Calculated properties

We ran HSE06 on r2SCAN geometries on an O atom (bonded to 1 In and 2 Ga; 2.84 Å from the defect) at an O vacancy holding one H (charge +1; as H on metal; the missing O was bonded to 4 Ga; nearest metals Ga at 1.8 Å, Ga at 2.0 Å, Ga at 2.2 Å, Ga at 2.2 Å and Ga at 3.3 Å) in amorphous indium gallium oxide with an atomic In:Ga ratio of 1:2 (remark: such values missed their lab check; a learned potential made the glass) and found that its quadrupole coupling C_Q of ¹⁷O is 5.14 MHz.
When Cu on the Ga site (Cu(Ga)) in monoclinic gallium oxide (charge +1, spin 3/2, on the Ga site with 6 O at a mean 2.00 Å, about Cs symmetry, nucleus: Ga with 4 O at 1.82 to 1.89 Å, 3.4 Å from the atom with the most spin, mean of 2 alike) is calculated with DFT-HSE06, the quadrupole coupling eQVzz/h of ⁶⁹Ga is 25.3 MHz, the field-gradient asymmetry η is 0.69, the net spin on the atom (in its Voronoi cell) is -0.002 electrons, the net s spin on the atom (in its PAW sphere) is -0.003 electrons, the net p spin on the atom (in its PAW sphere) is -0.004 electrons and the net d spin on the atom (in its PAW sphere) is 0.004 electrons.
When the gas-phase reaction Pt(MeCp)(CH3)3 → Pt(MeCp)(CH3)2 + CH3 is calculated with a collision-limit estimate on r2SCAN-D4//PBE0-D3(BJ) with Lindemann falloff (remark: not checked against measurements), the log10 of an upper bound on the rate constant in s⁻¹ (300 °C, in 100 Pa of N2) is 0.7.
We ran optB88-vdW//rev-vdW-DF2 on the reaction W(N(CH3)2)2* + H* → W(N(CH3)2)* + HN(CH3)2* on W(110) (remark: this method puts whole depositions too far uphill) and found that its reaction energy (each species adsorbed separately) is 1.58 eV.
We ran DFT-PBEsol on NaCu4Sb2 (R-3m, No. 166) (DFT-r2SCAN optimised crystal structure) and found that its ballistic conductance per area (across the (0001) plane) is 0.0543 ×10¹⁵ S/m², its ballistic conductance per area (across the (10-10) plane) is 0.481 ×10¹⁵ S/m², its ballistic conductance per area (across the (11-20) plane) is 0.460 ×10¹⁵ S/m² and its ballistic conductance per area (across the (10-11) plane) is 0.476 ×10¹⁵ S/m².
When the reaction CH3CH2CHC* → CH3CHCHC* + H* on Al/Sc-terminated Al3Sc(111) is calculated with rev-vdW-DF2 (remark: this method missed its lab check), the activation barrier from the adsorbed reactant is 0.61 eV.
When CH2 on clean Si(100)-p(2×2) with buckled dimers (undissociated, 0.85 molecules/nm²) is calculated with r2SCAN+rVV10, the deformation energy of the surface is 0.33 eV, the deformation energy of the adsorbate is 0.21 eV, the interaction energy of the deformed adsorbate and surface is -5.36 eV, the nonlocal dispersion term of the adsorption energy is -0.10 eV, the zero-point energy change on adsorption is 0.22 eV and the highest harmonic wavenumber of the adsorbate is 3144 cm-1.
We ran RPBE on rescaled r2SCAN geometries on an isolated [110] wire in vacuum, 0.8 nm in diameter, of PtAl (P2_13, No. 198) (modeled as a periodic Al12Pt12 cell of 24 atoms) and found that its density of states at the Fermi level is 0.496 states/(eV atom).
When gaseous SrI (name: strontium monoiodide) is calculated with ωB97M-V//ωB97X-D3(BJ) (remark: the neutral has a lower form), the change in the cation's energy on relaxing from the neutral's geometry is 0.04 eV and the change in the anion's energy on relaxing from the neutral's geometry is -0.13 eV.
We ran transition-state theory with Eckart tunneling on ωB97M-V//ωB97X-D3(BJ) on the gas-phase reaction SiCl(CH3)3 + SiF(OSiH3)3 → SiF(CH3)3 + SiCl(OSiH3)3 (second reactant: a molecular model of a fluoride; surface modeled: silica) (remark: not checked against measurements) and found that its log10 of the rate constant in cm³ molecule⁻¹ s⁻¹ (100 °C, high-pressure limit) is -36.6, its log10 of the rate constant in cm³ molecule⁻¹ s⁻¹ (200 °C, high-pressure limit) is -32.2, its log10 of the rate constant in cm³ molecule⁻¹ s⁻¹ (300 °C, high-pressure limit) is -29.3 and its log10 of the rate constant in cm³ molecule⁻¹ s⁻¹ (400 °C, high-pressure limit) is -27.2.
We ran r2SCAN with semicore states on a Zn atom (bonded to 4 O at 1.94 to 2.00 Å) in a-InGaZnO4 (defect-free, melt-quenched sample 8) (remark: such values missed their lab check; a learned potential made the glass) and found that its quadrupole coupling C_Q of ⁶⁷Zn is 16.5 MHz.
We ran ωB97M-V//ωB97X-D3(BJ) on gaseous Ga(tBu)3 (name: tris(tert-butyl)gallium) and found that its vertical ionization energy is 8.04 eV.